* PbSnSe2 (space group P-1), As substituting for Se (next to 2 Pb and 4 Sn), 1 in 12: HSE06 (remark: doubtful: it includes the strain energy of another functional's geometry) substitutional energy 0.9 eV
* tetragonal Co2ZrSi2 (space group I4/mmm, no. 139), gold incorporated on the cobalt sublattice, substitution level 1/10: PBEsol substitutional energy 1.7 eV
* BaNiO3 (space group P63mc), Cs substituting for Ba, 1 in 6: PET-MAD-S 1.6+D3(BJ) (machine-learned potential) (remark: doubtful) substitutional energy 4.7 eV
* monoclinic ZnCN2 (space group C2, no. 5), calcium incorporated on the zinc sublattice, substitution level 1/8: r2SCAN substitutional energy -2.6 eV
* tetragonal BaMg2AuAg (space group I4mm, no. 107): PBEsol frequency of the lowest Γ-point optical mode (negative values denote imaginary frequencies) 71.34 cm⁻¹
* tetragonal Rb2MgCl2I2 (space group I4/mmm, no. 139): SevenNet-l3i5+D3(BJ) (machine-learned potential) K_0 21 GPa
* SrP2 (space group P21/c): HSE06 (remark: doubtful: it includes the strain energy of another functional's geometry) E_form -0.9 eV per atom
* monoclinic NbPt5Cu2 (space group C2/m, no. 12), neutral platinum antisite on the copper site, 32-site supercell: PBEsol (remark: doubtful: it relaxed to a cell whose proportions differ from the given one's by over 8%) near-Fermi-level density of states (DOS, window half-width ≈ 0.4 eV) 0.655 states/eV per atom